Task: estimate the r²SCAN+rVV10 result for K$_{3}$Pr$_{2}$HoSe$_{6}$ (C2/m, No. 12).
Answer: E$_{f}$ -2.03 eV atom⁻¹